DFT results

compound & symmetry & system & theory & density of states within about 0.2 eV of the Fermi level [states/eV per atom] & mean Fermi velocity [10⁵ m/s] \\
\hline
BaNiGa₂ & R3̄m & on the lattice of BaIrGa2 & HSE12s & 0.683 & 4.751 \\